| crystal | functional | remark | thermochemical threshold energy at 0 K [eV] |
|---|---|---|---|
| the gas-phase dissociative ionization e⁻ + PdO2 → PdO⁺ + O + 2 e⁻ | B2GP-PLYP-D3(BJ)//ωB97X-D3(BJ) | not checked against measurements; a ground state's spin is unsure | 11.33 |